gaseous MnMe(CO)⁻, quartet, anion of: carbonyl(methyl)manganese | ωB97X-D3(BJ) | Hirshfeld partial charge on manganese: -0.14 e | Hirshfeld fragment charge of the CH3 ligand: -0.43 e | CO ligand charge (Hirshfeld): -0.43 e | Hirshfeld spin density on Mn: 3.59 | Hirshfeld spin population of the methyl group: -0.02 | unpaired spin population on the carbon monoxide ligand from Hirshfeld analysis: -0.57
hydroxylated bixbyite In2O3(111), with 3.4 bridging OH per nm², reaction O-H* + Si2Cl6 → O-Si(SiCl3)Cl2* + HCl (first ligand exchange; SiCl3 = trichlorosilyl), 1.78 nm² cell | r²SCAN+rVV10 (remark: this method missed its lab check on barriers; other bonds change too) | activation barrier relative to the adsorbed state: 0.49 eV | E_TS − E(separated reactants): -1.11 eV | energetic span of the reaction path, desorption included (largest rise from any state to a later one): 0.60 eV
theta-CuAl2 (I4/mcm), Sb on Cu's site | PBEsol (remark: not checked against measurements) | V_rel: 20.9 Å^3 | slope of the defect formation energy versus biaxial strain in the (001) plane (tensile positive): -101 meV/% | formation energy change per unit tensile strain under [100] uniaxial stress: -33 meV/%
β-Si3N4(10-10) with 4.5 NH2 and 4.5 NH per nm², band of the symmetric N-H stretch of hydrogen-bonded NH2 bonded to Si (6 modes per cell), 1.3 nm² cell | rev-vdW-DF2 (remark: such values missed their lab check in r2SCAN+rVV10) | intensity-weighted harmonic frequency ΣI_iω_i/ΣI_i: 3301 cm-1
second intermediate in the aqueous cleavage of the Si-N bond of Si(NH2)F2-NHSiH3 (a cluster model of silicon nitride) by water, 3 further explicit waters, in pure water, associative path; at this point: adduct | ωB97M-V/SMD//B3LYP-D4 | Si(central)–N(leaving) Wiberg index: 0.76 | central Si atomic charge (IAO): 1.87 e | partial charge on the leaving nitrogen from intrinsic atomic orbital analysis: -1.19 e | Wiberg bond index (WBI) for the new Si-O bond: 0.62
rearranged form of bare C54-TiSi2(001), after adsorbing 0.6 H per nm², 1.57 nm² cell | RPBE//r²SCAN+rVV10 | electron work function: 4.24 eV | change in surface work function compared with the surface before modification: -0.06 eV
In-Ga-O in the amorphous phase (In:Ga at. ratio 1:5), H atom (neighbours Ga at 1.62 Å (which has 4 O), Ga at 1.89 Å (4 O); nearest O at 2.48 and 2.63 Å) at an O vacancy holding one H (charge -1; as H on metal; the missing O was bonded to 3 Ga; nearest metals Ga at 1.6 Å, In at 1.8 Å, Ga at 2.1 Å, Ga at 3.1 Å and Ga at 3.4 Å) | HSE06 on r²SCAN geometries (remark: such values missed their lab check, which had only other elements; a learned potential made the glass; metals trap two of the electrons, and in HSE06 such forms are almost never as stable as charge +1) | ²H quadrupole coupling C_Q (eQV_zz/h): 0.093 MHz | asymmetry η_Q of the quadrupole coupling tensor: 0.04
InGaZnO₄ in the amorphous phase, O atom (bonded to 2 In and 2 Ga at 1.87 to 2.38 Å), defect-free, quenched sample 8 | HSE06 on r²SCAN geometries (remark: such values missed their lab check; a learned potential made the glass; the sign means little, as η is near 1) | oxygen-17 quadrupolar coupling C_Q: 1.80 MHz